r2SCAN+U run on TiTaMoO6 [P-31m] finished: net moment = 0.33 μB/atom
r2SCAN+rVV10 run on TlBiCdTe3 [P63mc] finished: net moment = 0.00 μB/atom
DFT (r2SCAN) run on Ba3Au [P6322] finished: net moment = 0.08 μB/atom
rev-vdW-DF2 run on TlLuHgSe3 [Cmcm] finished: net moment = 0.00 μB/atom
DFT (r2SCAN) run on Mg3CoO4 [Pm-3m] finished: net moment = 0.00 μB/atom
DFT (r2SCAN) run on NaAcRe2O6 [Cmcm] finished: net moment = 0.00 μB/atom
DFT (PBE) run on LuHfIr2 [Fm-3m] finished: net moment = 0.00 μB/atom
DFT (r2SCAN) run on ScRu2 [P63/mmc] finished: net moment = 0.00 μB/atom
PBE0 run on matlockite-type SrBrF finished: net moment = 0.00 μB/atom
r2SCAN+rVV10 run on MoSi3N4F4 [P-3] finished: net moment = 0.00 μB/atom
DFT (r2SCAN) run on Ti2SiC MAX phase finished: net moment = 0.00 μB/atom
hybrid DFT (HSE06) run on Nowotny–Juza LiMgAs finished: net moment = 0.00 μB/atom
HSE06+D3 run on PdSeS [P212121] finished: net moment = 0.00 μB/atom
DFT (PBE) run on BaPd5 [P6/mmm] finished: net moment = 0.00 μB/atom
DFT (PBE) run on full-Heusler Co2VSn finished: net moment = 0.75 μB/atom; vs experiment: saturation moment per atom 0.302 μB (L2_1 Heusler)
DFT (r2SCAN) run on La2Co17 [R-3m] finished: net moment = 1.51 μB/atom
DFT (r2SCAN) run on CoPd2Te2 [R-3m] finished: net moment = 0.00 μB/atom
DFT (r2SCAN) run on K2FeO3 [P21/c] finished: net moment = 0.00 μB/atom
DFT (r2SCAN) run on GdMg2Au3 [P-3m1] finished: net moment = 1.26 μB/atom
r2SCANh run on LiAgIn2S4 [I-4] finished: net moment = 0.00 μB/atom
DFT (r2SCAN) run on Pd2Be [I4/mmm] finished: net moment = 0.00 μB/atom
DFT (r2SCAN) run on Na2Te2O7 [Imma] finished: net moment = 0.00 μB/atom
DFT (PBE) run on YPdGa2 [Cmcm] finished: net moment = 0.00 μB/atom
r2SCAN+rVV10 run on Ba2GaSnN [P21/m] finished: net moment = 0.00 μB/atom